| Formula | Symmetry | System | Functional | Remark | Result |
|---|---|---|---|---|---|
| conversion of HF + Si(OH)3(SiH(SiH3)2) to SiF(OH)3 + SiH2(SiH3)2 in water | - | undissociated species, c = 1 mol/L, pure H2O as implicit solvent only | r²SCAN-D4/SMD//B3LYP-D4 | checked against only a few measurements; the continuum hydrates HF too weakly | Gibbs energy of reaction at 25 °C -151.4 kJ/mol |
| tungsten | Pm-3n, #223 | substitutional K atom (KW), most favorable crystallographically distinct site | optB86b-vdW on r²SCAN geometries | not checked against measurements | solution energy (against bulk K) 7.53 eV |
| the reaction CC(O)CCHO* → CC(O)CCO* + H* on Ir(100) | - | - | optB88-vdW//rev-vdW-DF2 | not checked against measurements | reaction energy (each species adsorbed separately) 0.19 eV |
| amorphous Ga-Zn oxide (Ga:Zn = 1:1) | - | O atom (bonded to 2 Ga and 1 Zn; 3.13 Å from the defect) at interstitial H (charge +1; as a hydroxyl; nearest metals Ga at 2.4 Å, Zn at 2.6 Å, Ga at 2.7 Å, Zn at 2.9 Å and Ga at 3.1 Å) | r²SCAN | not checked against measurements; a learned potential made the glass; without the cell's charged background, about 0.2 eV higher per unit of positive charge; with the core hole its sign may differ | initial-state O 1s binding-energy shift (relative to its element's mean in the defect-free film) 0.05 eV; initial-state O 1s binding-energy shift (relative to the same atom without the defect) 0.07 eV |
| amorphous oxide of In and Zn in the atomic ratio 1:5 | - | Zn atom (bonded to 4 O and 1 H; to 4 O without the defect; 2.05 Å from the defect) at interstitial H (charge -1; as H on metal; nearest metals Zn at 1.6 Å, Zn at 1.9 Å, Zn at 2.1 Å, Zn at 3.0 Å and Zn at 3.1 Å) | r²SCAN | not checked against measurements; a learned potential made the glass; usually not the lowest form at this charge; without the cell's charged background, about 0.2 eV higher per unit of positive charge; with the core hole its sign may differ | initial-state Zn 1s binding-energy shift (relative to its element's mean in the defect-free film) -0.20 eV; initial-state Zn 1s binding-energy shift (relative to the same atom without the defect) -0.33 eV |
| antipolar orthorhombic (Pbca) ZrO2 doped with 6.25 cat.% Ga, charge-compensated by oxygen vacancies on 1.56% of the O sites | - | epitaxially strained to the (001) plane of the polar phase at -3% biaxial strain, in its own lowest-energy orientation, single Zr30Ga2O63 SQS | r²SCAN | not checked against measurements | energy relative to the polar Pca21 film -56.4 meV per formula unit |
| hexagonal gallium nitride | - | Al at the Ga position complexed with Si at the Ga position (AlGa–SiGa), charge +1, Cs symmetry, local vibrational mode: the 8th highest of 9 found about its light atoms, in a phonon gap | r²SCAN | further local modes may be missing | share of the mode's kinetic energy (on the defect's Al) 0.43; share of the mode's kinetic energy (on the defect's Si) 0.07; share of the mode's kinetic energy (on an N 1.88 Å from the defect's Al) 0.05; share of the mode's kinetic energy (on an N 1.90 Å from the defect's Al) 0.04; angle of the motion from the c axis (for the defect's Al) 47 degrees |
| a-SnO2 | - | one H2 molecule, at one cell's bottleneck, in a ring of 4 Sn and 4 O atoms, centred 1.82 Å from the nearest atom of the undisturbed glass, closest contact H to O 1.87 Å | rev-vdW-DF2 on r²SCAN+rVV10 geometries | not checked against measurements; a learned potential made the glass; bonds of the glass change; for the intact gas, which may also react with the glass | barrier to permeation (highest point of the easiest path through the glass, relative to the free gas) 1.92 eV; barrier to diffusion (highest point of the easiest path through the glass, relative to the lowest site) 1.61 eV |